DFT results

Nb2Mn3Be [P63/mmc]; r²SCAN; theoretical density 7.31 g/cm³; E<sub>hull</sub> (compound itself excluded from the hull) 15 meV atom⁻¹; atomisation energy per atom 4.48 eV atom⁻¹; density of states at the Fermi level 0.76 per eV per atom